According to RPBE on rescaled rev-vdW-DF2 geometries, an atomic N overlayer on NiAl(100) with Al termination (4.5 N atoms per nm²) (remark: the same calculation in rev-vdW-DF2 missed its lab check on pure metals; the clean slab may be magnetic) has a mean adsorption energy per N atom (N taken from gaseous NH3 minus 3/2 H2, negative if exothermic) of -0.05 eV.